Simulation summary

Formula & Symmetry & Method & Plasma frequency ω_p [eV] & rms Fermi velocity ⟨v_F²⟩^(1/2) [×10⁵ m/s] & Figure of merit ρ_0λ [×10⁻¹⁶ Ω m²] & Minimum unscreened plasma frequency [eV] & Plasma frequency along the direction where it is highest [eV] & ρλ along the most favorable axis [×10⁻¹⁶ Ω m²] \\
\hline
Co5Zn & C2/m & DFT (r2SCAN) & 6.12 & 5.20 & 9.49 & 5.96 & 6.33 & 7.96 \\
CrFeTe4 & P2/m & r²SCAN+rVV10 & 2.81 & 4.38 & 29.0 & 1.96 & 3.41 & 19.9 \\
B2Co7Y3 & R-3m & DFT (r2SCAN) & 1.57 & 2.08 & 45.0 & 1.43 & 1.82 & 35.9 \\
GeLaNb & P4/nmm & DFT (r2SCAN) & 3.41 & 4.72 & 22.1 & 1.72 & 3.99 & 16.2 \\
Co3Ti4W & P4/mmm & DFT (r2SCAN) & 3.97 & 3.71 & 12.3 & 3.03 & 4.36 & 10.3 \\
Nb7Zr & R-3m & DFT (r2SCAN) & 6.95 & 4.71 & 5.19 & 6.90 & 6.97 & 5.16 \\
ScTi2ZnN & P4/mmm & DFT (r2SCAN) & 3.00 & 3.28 & 18.6 & 2.44 & 3.24 & 15.5 \\
Co3Hf8Pd & C222 & DFT (r2SCAN) & 2.01 & 2.22 & 29.6 & 1.85 & 2.11 & 27.1 \\